Calculated properties

BLYP run on Pt finished: lattice constant a = 4.052 Å; vs measured: a = 3.923 Å (cubic, 300 K)
BEEF-vdW run on portlandite CaH2O2 finished: lattice constant a = 3.652 Å, lattice constant c = 5.254 Å; vs measured: a = 3.593 Å (portlandite, cadmium iodide type)